5-coordinate surface site on α-AlF3(01-12), reaction Al* + 3 F* + en(g) → Al vacancy + AlF3(en)(g) (en = ethylenediamine) at a top Al atom (originally bonded to 5 F), simulation cell with a 1.92 nm² cross-section parallel to the surface / ωB97M-V//r2SCAN+rVV10 (remark: not checked against measurements) / net reaction energy per atom removed 3.36 eV
substitutional Sb at a site 4.6 Å below the Ru(10-10) surface / rev-vdW-DF2 / Δz of Sb from the topmost clean-surface atoms (positive outward) -4.57 Å / Sb displacement from the ideal lattice site 0.02 Å / nearest-neighbor Sb–Ru distance 2.71 Å / partial charge on Sb from Bader analysis 0.47 e / max. host atom displacement 0.10 Å
α-cristobalite SiO2(101) with 4.9 single silanols per nm², band of the O-H stretch of hydrogen-bonded OH bonded to Hf and Si (one mode per cell) at the reacting site after the step O-H* + HfBr4 → O-HfBr3* + HBr, 1.6 nm² cell / PBEsol (remark: not checked against measurements; the product may have lower forms) / IR band intensity per simulation cell (electric field along the surface normal) 2.0 km/mol
monoclinic HfO2 in P21/c, No. 14, W_i, charge +1, spin 1/2, about C1 symmetry, nucleus: W with 6 O at 2.09 to 2.21 Å and 4 Hf at 2.59 to 2.84 Å, part of the defect and with the most spin / r2SCAN on HSE06 geometries / integrated spin magnetization in the atom's Voronoi volume 0.679 electrons
an O vacancy holding two H in amorphous In-Ga oxide (In:Ga = 1:2), mean over sites / HSE06 + transition-state theory with r2SCAN prefactors (remark: a learned potential made the glass; not checked against measurements) / log10 hopping rate [s⁻¹], easiest (lowest-Ea) H hop among metals, charge 0, 100 °C 1.3 / log10 hopping rate [s⁻¹], easiest (lowest-Ea) H hop among metals, charge 0, 250 °C 4.7 / log10 hopping rate [s⁻¹], easiest (lowest-Ea) H hop among metals, charge 0, 400 °C 6.6
fluorinated (-111)-oriented slab of monoclinic HfO2 with 18.3 × 10¹⁴ fluorine atoms per cm², reaction Hf* + 4 F* + 2 Hhfac(g) → Hf vacancy + HfF2(hfac)2(g) + 2 HF(g) at a top Hf atom (originally bonded to already come out onto the surface, 6.3 Å from its site, and has 6 F), on a reconstructed surface, cell area 1.31 nm² / rev-vdW-DF2//r2SCAN+rVV10 (remark: r2SCAN+rVV10 missed its lab check on which materials etch; the surface has many rebuilt forms, and lower ones may exist; the surface is metastable, as it has a lower form) / net reaction energy per atom removed 1.95 eV
β′-AgZn in Pm-3m, No. 221 / TASK (remark: not checked against measurements) / total Fermi surface area, summed over both spins 37.7 Å⁻² / mean Fermi velocity vF 16.7 ×10⁵ m/s / g(EF), electronic density of states per atom at the Fermi level 0.219 states/(eV atom)
decomposition of adsorbed CH2OH to adsorbed HCHO and adsorbed H on the silicon-terminated (10-11) face of hexagonal MoSi2 / harmonic transition-state theory on rev-vdW-DF2 (remark: this method missed its lab check on barriers; the surface itself rearranges) / log₁₀ of the forward rate constant kf (s⁻¹) at 200 °C 7.6 / log₁₀ of the forward rate constant kf (s⁻¹) at 300 °C 8.6 / log₁₀ of the forward rate constant kf (s⁻¹) at 400 °C 9.3
gallium zinc oxide (amorphous, 5 Ga per 1 Zn), Ga atom (neighbours O at 1.82, 1.84, 1.84 and 1.85 Å; nearest metal Ga at 2.80 Å; 4.08 Å from the defect) at an O vacancy (charge +1; the missing O was bonded to 3 Ga and 1 Zn; nearest metals Ga at 1.6 Å, Zn at 2.2 Å, Ga at 2.5 Å, Ga at 2.5 Å and Ga at 3.2 Å) / HSE06 on r2SCAN geometries (remark: a learned potential made the glass; this form is never the stable one in HSE06) / s-orbital spin population in the atom's PAW sphere 0.007 electrons / p contribution to the atom's net spin in its projector augmented-wave (PAW) sphere 0.007 electrons / d-orbital spin population in the atom's PAW sphere 0.000 electrons
α-phase Al2O3(0001) surface after hydroxylation, with an areal density of bridging OH of 15.3 nm⁻², reaction O-H* + O-AlMe2* → (O)2AlMe* + CH4 (later ligand exchange; following O-H* + AlMe3 → O-AlMe2* + CH4; the grafted Al is bonded to one O and one OH of the surface), cell cross-section 1.37 nm² parallel to the surface / rev-vdW-DF2//r2SCAN+rVV10 (remark: not checked against measurements) / overall reaction energy, products separated -1.07 eV / reaction energy to the adsorbed products, before desorption -1.23 eV / E_des of the gaseous product 0.16 eV
layered hexagonal (held flat) GaN with Sc on 41.7% of the cation sites, with the dopants confined to every second basal plane, stress-free, Ga28Sc20N48 cell / HSE06 on r2SCAN+rVV10 geometries (remark: not checked against measurements) / E_VBM − E_VBM(wurtzite), aligned at the anions 1.08 eV / conduction band minimum relative to that of the wurtzite phase, anion-aligned -0.63 eV
elementary step CH2NH* → CH2N* + H* at the Hf/N-terminated (100) surface of HfN / r2SCAN+rVV10//rev-vdW-DF2 (remark: the same calculation in rev-vdW-DF2 missed its lab check; the program warned about an electronic state) / activation energy (Ea) relative to the adsorbed reactant state 1.63 eV / transition-state energy referenced to the vapor-phase reactant -0.82 eV
trimethyl(pyrrolidino)silane adsorbed on bare Cu(111), adsorbed without dissociation, 0.67/nm² / r2SCAN+rVV10 / E_def,surf 0.16 eV / molecular deformation energy on adsorption 0.24 eV / interaction energy between the distorted adsorbate and distorted surface -1.46 eV / nonlocal dispersion component of E_ads -0.71 eV
amorphous In-Ga-Zn oxide (In:Ga:Zn = 1:1:4), O atom (bonded to 1 Ga and 2 Zn at 1.85 to 1.98 Å), defect-free, quenched sample 3 / r²SCAN (remark: such values missed their lab check; a learned potential made the glass; the sign means little, as η is near 1) / oxygen-17 quadrupolar coupling C_Q 3.52 MHz / electric-field-gradient (EFG) asymmetry η 0.90
SiH3* → SiH2* + H* on the Ni/Si-terminated NiSi(010) surface (lattice parameters b < a < c) / harmonic transition-state theory on RPBE//rev-vdW-DF2 / log10(k_rev/s⁻¹) at 300 °C, per site at unit coverages 3.4
shorted MIM capacitor with a wurtzite Al0.67Sc0.33N(0001) dielectric and Al(111) electrodes, sharp-interface monodomain model, 16 cation planes, ordered supercell with zigzag minority-cation chains, Al (fcc, Fm-3m) strained to the film's in-plane cell / r2SCAN+rVV10 (remark: not checked against measurements) / lower principal value of the electrode's lattice-mismatch strain when fitted to the film (positive if stretched) 0.0 % / higher principal misfit strain in the electrode fitted to the film (+ tensile, − compressive) 0.5 %
aqueous SiF3-OSi(OSiH3)3 + F⁻ reaction (Si–O cleavage, SiO2 cluster model), plus 3 explicit H2O, etchant conc. 1 M, proceeding associatively / r2SCAN-D4/SMD//B3LYP-D4 (remark: this method missed its lab check; no saddle was found, so a constrained structure stands in for it) / ΔG_TS1 relative to the sum of the isolated reactants (Si–F bond making, T = 25 °C) 25.7 kJ mol⁻¹
ZB AsGa, Cd_Ga, q = -1, n_def = 1 × 10²⁰ cm⁻³, no scattering by free carriers / r2SCAN + T-matrix and Boltzmann transport (remark: this method missed its lab check on dopants that give free carriers; the defect's scattering is probably a little low) / κL (300 K, boundary MFP 20 nm) 5.73 W/m·K / κL (300 K, boundary MFP 100 nm) 11.2 W/m·K / κL (300 K, boundary MFP 1000 nm) 19.1 W/m·K
polar orthorhombic ZrO2(111) thin film (space group Pca2_1) with nitrogen-terminated VN(111) top and bottom electrodes shorted together, film thickness 6 cation planes, misfit strain taken up by rock-salt VN, sharp interfaces, no domain walls, P measured from cubic fluorite / PBEsol with a finer k-mesh on r2SCAN+rVV10 geometries (remark: the same calculation in HSE06 missed its lab check; the electrode is strained by up to 6.5%; an electrode reconstructed) / conduction-band offset from the electrode Fermi level (P away from the interface) 0.91 eV / n-type Schottky barrier with polarisation pointing towards the interface 1.24 eV / hole injection barrier at the electrode from which the polarization points away 2.93 eV / p-type Schottky barrier with polarisation pointing towards the interface 2.60 eV
single interstitial Cu atom in a-La2Hf2O7, total charge +1, sample mean over the set of cells / r²SCAN (remark: a learned potential made the glass) / Bader charge of Cu in the initial state of the migration 0.64 e / net magnetic moment (spin) before the hop 0 μ_B / nearest-neighbor distance of Cu in the initial state of migration 1.88 Å / distortion energy of the amorphous matrix in the initial state of migration 0.86 eV
4H-CSi, Se_C, 4H, hexagonal carbon site, +2 charge state, defect density 1e20 cm⁻³, electron-phonon scattering neglected, isotropic average / r2SCAN + T-matrix and Boltzmann transport (remark: this method missed its lab check on dopants that give free carriers; the defect's scattering is probably a little low) / κL (300 K, boundary MFP 20 nm) 24.3 W/m·K / κL (300 K, boundary MFP 100 nm) 49.9 W/m·K / κL (300 K, boundary MFP 1000 nm) 85.4 W/m·K
an intermediate of the gas-phase ligand exchange TaI5 + AlH(CH3)2 → TaHI4 + Al(CH3)2I, singlet, with both the old and the new bonds / PW6B95-D3(BJ)//ωB97X-D3(BJ) (remark: not checked against measurements) / ΔH(298 K) relative to separated reactants -149.7 kJ mol⁻¹
β-Si3N4 in P63/m, P on N's site, charge -1, spin 1/2, on the N site with 3 Si at a mean 1.74 Å, about C1 symmetry, nucleus: N with 3 Si at 1.70 to 1.76 Å, 1.76 Å from the atom with the most spin / HSE06 (remark: this charge is never the stable one) / nitrogen-14 hyperfine interaction tensor eigenvalue closest to zero 46.7 MHz / nitrogen-14 hyperfine interaction tensor eigenvalue with the middle absolute value 46.9 MHz / ¹⁴N hyperfine A-tensor eigenvalue with the largest absolute value 51.7 MHz / core polarisation term of the ¹⁴N isotropic HFCC -0.42 MHz
MoH2* + H* → MoH* + H2* on Mo(111) / optB88-vdW//rev-vdW-DF2 (remark: the same calculation in rev-vdW-DF2 missed its lab check) / activation barrier with respect to the separately adsorbed reactants 1.03 eV